Simulation summary

CaTi2O5 (space group Cmcm)
functional: DFT-r2SCAN
calculated minimum direct energy gap: 3.25 eV